Calculated properties

amorphous In-Ga-Zn oxide (In:Ga:Zn = 4:1:1), In atom (with a share of the trapped electrons; neighbours O at 2.13, 2.15 and 2.23 Å; nearest metal In at 2.89 Å; 2.62 Å from the defect) at interstitial H (charge -1; as a hydroxyl; nearest metals In at 2.6 Å, In at 2.7 Å, In at 2.7 Å, In at 2.7 Å and In at 2.7 Å) by LAK on r²SCAN geometries (remark: such values missed their lab check, which had only other elements; a learned potential made the glass; the structure isn't a minimum in HSE06; it may ionize in a larger cell; metals trap two of the electrons, and in HSE06 such forms are almost never as stable as charge +1) -> ¹¹⁵In quadrupole coupling C_Q (eQV_zz/h) -201 MHz, quadrupole asymmetry parameter η 0.68
a-In-Zn-O (cation ratio In:Zn = 2:1), In atom (bonded to 5 O; 2.67 Å from the defect) at an O vacancy (charge 0; the missing O was bonded to 3 In and 1 Zn; nearest metals In at 1.7 Å, In at 2.2 Å, Zn at 2.3 Å, In at 2.7 Å and Zn at 3.4 Å) by HSE06 on r²SCAN geometries (remark: such values missed their lab check, which had only other elements; a learned potential made the glass; it may ionize in a larger cell) -> ¹¹⁵In quadrupole coupling C_Q (eQV_zz/h) 221 MHz
amorphous In2O3, In atom (bonded to 6 O; 3.56 Å from the defect) at an O vacancy (charge +2; the missing O was bonded to 3 In; nearest metals In at 2.0 Å, In at 2.1 Å, In at 2.2 Å, In at 3.4 Å and In at 3.6 Å) by LAK on r²SCAN geometries (remark: such values missed their lab check, which had only other elements; a learned potential made the glass) -> ¹¹⁵In quadrupole coupling C_Q (eQV_zz/h) -154 MHz
amorphous oxide with a metal composition of In:Ga:Zn = 10:1:1, In atom (bonded to 6 O; 3.31 Å from the defect) at an O vacancy with one H 3.1 Å away (charge -1; as H on metal; the missing O was bonded to 4 In; the metals nearest to the vacant site are In at 1.7 Å, In at 1.9 Å, In at 2.2 Å, In at 3.1 Å and In at 3.7 Å) by HSE06 on r²SCAN geometries (remark: such values missed their lab check, which had only other elements; a learned potential made the glass; it may ionize in a larger cell; metals trap two of the electrons, and in HSE06 such forms are almost never as stable as charge +1) -> ¹¹⁵In quadrupole coupling C_Q (eQV_zz/h) 163 MHz